We ran r²SCAN on Na3POS3 (Cmc21) and found that its average self-force constant of Na is 40 N/m, its average self-force constant of P is 543 N/m, its average self-force constant of O is 318 N/m and its average self-force constant of S is 135 N/m.

When Mn(H2PO4)2·2H2O (#14) is calculated with r2SCAN+U+rVV10, the specific heat c_v at 298 K is 0.903 kJ/(kg K).

When Ti2NbSi2 (titanium niobium silicide) (#127) is calculated with r²SCAN, the electron–phonon mass-enhancement parameter λ is 0.24, the share of the total EPC constant due to the three lowest-frequency phonon branches is 14 %, the critical temperature for superconductivity is 0.00 K, the anisotropic superconducting transition temperature is 0.00 K, the Sommerfeld constant γ including the electron-phonon factor (1 + λ) is 6.7 mJ/(K² mol of formula units) and the sum of the spin-up and spin-down DOS at the Fermi energy is 0.46 per eV per atom.

When YTe2 (yttrium telluride) (#129) is calculated with r2SCAN+rVV10, the upper limit of the phonon spectrum is 172 cm⁻¹, the average phonon frequency ⟨ω⟩ is 102 cm⁻¹, the Debye characteristic temperature from the first moment of the phonon spectrum is 195 K, the width of the widest forbidden frequency range between phonon bands is 0 cm⁻¹, the vibrational energy at 0 K is 18.9 meV atom⁻¹ and the specific heat c_v at 298 K is 0.213 kJ/(kg K).

When Zr4GaN2 (zirconium gallium nitride) (#63) is calculated with r²SCAN, the phonon energy at 50% accumulation of the 77 K electrical resistivity is 17 meV.

We ran r²SCAN on In3GaN4 (Cm) and found that its upper limit of the phonon spectrum is 647 cm⁻¹, its maximum ω_LO(Γ) is 636 cm⁻¹, its average phonon frequency ⟨ω⟩ is 351 cm⁻¹, its Debye characteristic temperature from the first moment of the phonon spectrum is 672 K, its width of the widest forbidden frequency range between phonon bands is 165 cm⁻¹ and its vibrational energy at 0 K is 65.2 meV atom⁻¹.

When CdZn3O4 (cadmium zinc oxide) (#156) is calculated with r2SCAN + SOC (remark: The undoped crystal's own electrons and holes change the coefficient by 10 μV/K or more up to 10¹⁸ per cm³ at 600 K and up to 10¹⁹ at 900 K, and the second set's often at heavier doping and lower temperature too. Those values, of which some even have their sign reversed, hang on the gap, and on giving electrons and holes the same relaxation time. r2SCAN usually makes a gap too narrow. HSE06 gives these bands a gap of 1.70 eV), the intrinsic a-axis conductivity normalised by the relaxation time τ at 600 K is 0.027 ×10¹⁸ per Ω m s, the intrinsic a-axis conductivity normalised by the relaxation time τ at 900 K is 0.29 ×10¹⁸ per Ω m s, the intrinsic c-axis conductivity normalised by the relaxation time τ at 600 K is 0.027 ×10¹⁸ per Ω m s and the intrinsic c-axis conductivity normalised by the relaxation time τ at 900 K is 0.29 ×10¹⁸ per Ω m s.

When RhAsP (#14) is calculated with r²SCAN, the theoretical smallest valence-to-conduction band separation at the same k-point is 0.68 eV.

When SmB2C2 (#127) is calculated with r²SCAN, the electron–phonon mass-enhancement parameter λ is 0.46, the share of the total EPC constant due to the three lowest-frequency phonon branches is 12 %, the superconducting transition temperature neglecting 4f magnetic moments is 1.6 K, the superconducting transition temperature from an anisotropic calculation without 4f moments is 1.8 K, the T_c (McMillan, no 4f moments) is 2.0 K and the superconducting transition temperature from the Allen–Dynes equation without 4f moments is 2.0 K.

When electrons in InAlSe2 (C2/c) is calculated with r2SCAN + SOC (remark: The undoped crystal's own electrons and holes change the coefficient by 10 μV/K or more up to 10¹⁸ per cm³ at 600 K and up to 10¹⁹ at 900 K, and the second set's often at heavier doping and lower temperature too. Those values hang on the gap, and on giving electrons and holes the same relaxation time. r2SCAN usually makes a gap too narrow. HSE06 gives these bands a gap of 0.56 eV), the maximum S²σ/τ at 300 K is 2.8 ×10¹⁰ W/(m K² s), the maximum S²σ/τ at 600 K is 9.8 ×10¹⁰ W/(m K² s) and the maximum S²σ/τ at 900 K is 20 ×10¹⁰ W/(m K² s).

We ran r2SCAN and HSE06 on Y3MnGaS7 (yttrium manganese gallium sulfide) (#173) and found that its total (electronic + ionic) dielectric constant is 16.2.

We ran r²SCAN on β-Ca2SiO4 and found that its fixed-lattice dE_CBM/dT at 300 K is -0.48 meV/K, its fixed-lattice zero-point renormalisation of the conduction band edge is -250 meV and its CB edge energy shift ΔE_c at 300 K excluding lattice expansion is -327 meV.